compound & space group & case & functional & remark & net spin moment of the cell [μB] & largest spin moment on one atom [μB] \\
\hline
ScAlN2 & P3m1 & C substituting for N (site 3 of 6), 1 in 18 & DFT (PBE) & - & 1 & 0.317 \\
Zr3Si3N8 & R3 & neutral nitrogen vacancy (next to 1 Si), 28-atom cell & DFT-LDA & - & 1 & 0.366 \\
CaIn2As2 & P63/mmc & neutral interstitial lithium atom, 30-atom cell & RPBE & doubtful & 0.024 & 0.001 \\
Sc3InGa2N6 & P3m1 & neutral gallium vacancy (site 1 of 2), 48-atom cell & DFT (PBEsol) & doubtful & 0.188 & 0.104 \\
CdZn3O4 & P3m1 & gallium-on-zinc substitution (site 3 of 3), under +0.75% of biaxial strain in the (0001) plane, 16.7% Ga & DFT (PBEsol) & doubtful & 0.156 & 0.034 \\
MgZn2O3 & Pmm2 & neutral zinc vacancy (site 1 of 3), 24-atom cell & LAK & - & 2 & 0.378 \\
CuBiSCl2 & Cmcm & tin-on-bismuth substitution, 16.7% Sn & optB88-vdW & doubtful: the run may have ended in a false, metastable or unconverged electronic or spin state & 0.002 & 0.000 \\
CdZnAl4O8 & F-43m & neutral aluminum vacancy, 28-atom cell & DFT-LDA & - & 3 & 0.308 \\
In3GaSe3S & P3m1 & neutral indium vacancy (site 1 of 3), 32-atom cell & PBE+D3(BJ) & doubtful: the moment doesn't fit the electron count, so bands are partly filled on this k-mesh & 0.555 & 0.034 \\
LiAuO & Cmme & neutral lithium vacancy, 24-atom cell & DFT (PBE) & doubtful & 0.013 & 0.002 \\
H2FeSO5 & C2/c & F substituting for O (4-fold site), 1 in 20 & r2SCAN meta-GGA & - & 15 & 3.526 \\
Sn2GeS2Se4 & - & arsenic-on-selenium substitution (site 1 of 4) in a sheet, 12.5% As & DFT (PBEsol) & doubtful & 0.314 & 0.040 \\
MgO2 & Pa-3 & Cl substituting for O, 12.5% Cl & DFT-LDA & - & 1 & 0.346 \\
BaCd2P2 & P-3m1 & neutral antisite cadmium on the phosphorus sublattice, 30-atom cell & r2SCAN meta-GGA & doubtful: the moment doesn't fit the electron count, so bands are partly filled on this k-mesh & 0.783 & 0.079 \\
Hf5S2Se8 & P3m1 & antimony-on-selenium substitution (site 2 of 8), 12.5% Sb & PBE+D3(BJ) & doubtful & 0.291 & 0.095 \\
barium magnesium rhenium oxide & Fm-3m & neutral barium vacancy, 30-atom cell & rSCAN & - & 0.878 & 0.456 \\
SnGe3Si2N8 & Pm & neutral nitrogen vacancy (site 2 of 8), 28-atom cell & DFT (PBEsol) & doubtful: the moment doesn't fit the electron count, so bands are partly filled on this k-mesh & 0.624 & 0.169 \\
InGaP2 & P3m1 & neutral indium vacancy, 36-atom cell & r²SCAN+D4 & doubtful & 0.250 & 0.068 \\
SnSiO4 & P-421m & neutral silicon vacancy, 24-atom cell & DFT (PBE) & - & 3.969 & 0.515 \\
Hf2S3Se & P3m1 & neutral selenium vacancy, 24-atom cell & PBE+D3(BJ) & doubtful: the moment doesn't fit the electron count, so bands are partly filled on this k-mesh & 1.134 & 0.125 \\
TiSiC2 & P63mc & neutral interstitial hydrogen atom, 32-atom cell & PBE0 & doubtful & 0.500 & 0.060 \\
ScCdAlO4 & R3m & neutral Cd-on-Sc antisite, 28-atom cell & DFT (PBE) & - & 1 & 0.150 \\
LaYNb2O8 & C2 & Mo substituting for Nb (site 2 of 2), 1 in 4 & DFT (PBE) & - & 1 & 0.880 \\
In4PAsSb2 & Pmm2 & neutral antimony vacancy (site 2 of 2), 32-atom cell & DFT-LDA & doubtful & 0.000 & 0.000 \\